DFT results

Within DFT-r2SCAN, MgZn4Se2STe2 (space group Cm) is found to have a highest zone-centre vibration of the computed cell of 335.6 cm⁻¹ and an energy of mixing from MgZn4Se3Te2 and MgZn4S3Te2 in the Cm structure of 2.265 meV/atom. Within DFT-PBEsol, Fr2KBr3 (space group P-3m1) is found to have a highest zone-centre vibration of the computed cell of 119.8 cm⁻¹. Within DFT-r2SCAN, stannite Ag2ZnSiSe4 is found to have a highest zone-centre vibration of the computed cell of 409.7 cm⁻¹. Cu2In2Te3S (space group C2) was studied in DFT (LDA), where its highest zone-centre vibration of the computed cell equals 305.6 cm⁻¹ and its energy of mixing from CuInS2 and CuInTe2 in the I-42d structure equals 18.45 meV/atom. CoSn2 (space group I4/mcm) was studied in PET-OMat-S (machine-learned potential), where its highest zone-centre vibration of the computed cell equals 214.2 cm⁻¹. Within PET-OMAD-S+D3(BJ) (machine-learned potential), indium monosulfide (space group C2/m) is found to have a highest zone-centre vibration of the computed cell of 314.7 cm⁻¹. Cs2CoCl5F (space group I4mm) was studied in DFT-r2SCAN (remark: doubtful: the cells may be in different spin or electronic states, so their differences needn't come from the stated change), where its highest zone-centre vibration of the computed cell equals 552.6 cm⁻¹. Within SevenNet-l3i5 (machine-learned potential), Ba8SbAs3 (space group Amm2) is found to have a highest zone-centre vibration of the computed cell of 117.5 cm⁻¹ and an energy of mixing from Ba2As and Ba2Sb in the I4/mmm structure of 5.661 meV/atom. Within DFT-r2SCAN, SbAsN2O2 (space group P1) is found to have a highest zone-centre vibration of the computed cell of 957.4 cm⁻¹ and an energy of mixing from SbNO and AsNO in the Cc structure of -9.640 meV/atom. Sc3Al3PNO6 (space group Cm) was studied in MACE-MPA-0 (machine-learned potential), where its highest zone-centre vibration of the computed cell equals 626.4 cm⁻¹. Within DFT-PBEsol, B-vanadia (space group C2/c) is found to have a highest zone-centre vibration of the computed cell of 944.0 cm⁻¹. CaSrF2 (space group C2/m) was studied in PET-MAD-S 1.6 (machine-learned potential), where its highest zone-centre vibration of the computed cell equals 333.9 cm⁻¹. Within DFT-HSE06, HgZnSe2 (space group I-42d) is found to have a highest zone-centre vibration of the computed cell of 211.8 cm⁻¹. Bi2S2Te (space group C2/m) was studied in rVV10, where its highest zone-centre vibration of the computed cell equals 225.4 cm⁻¹. Within DFT-r2SCAN, indium sesquioxide (space group P-421c) is found to have a highest zone-centre vibration of the computed cell of 679.5 cm⁻¹. In2SeBr3Cl (space group Fmm2) was studied in MACE-MPA-0 (machine-learned potential), where its highest zone-centre vibration of the computed cell equals 209.6 cm⁻¹ and its energy of mixing from In2SeCl4 and In2SeBr4 in the I4/mmm structure equals 3.401 meV/atom.